Pt2Ni3 in I4/mmm (at the lattice parameters of Pt2Ag3) was studied in HSEsol, where its theoretical E_g equals 0.00 eV. AlCrNi2C in P4/mmm was studied in PBEsol, where its theoretical E_g equals 0.00 eV. Y2Al3Si2 in C2/m (-3.6% (100) biaxial strain) was studied in LDA, where its theoretical E_g equals 0.00 eV. Ta3B4 in Immm (+1.5% strain applied along the [001] axis) was studied in r2SCAN, where its theoretical E_g equals 0.00 eV. Within HSE06, Pb2ZnNSb in P21/m is found to have a theoretical E_g of 0.00 eV. CsRb2PO4 in I-42m was studied in HSE06, where its theoretical E_g equals 5.04 eV. Within PBEsol, SrPb2SnTe3S in Pm is found to have a theoretical E_g of 0.66 eV. Within PBE0, Cs2Sr2PAs in P4mm (-2.25% biaxial strain in the (001) plane) is found to have a theoretical E_g of 2.59 eV.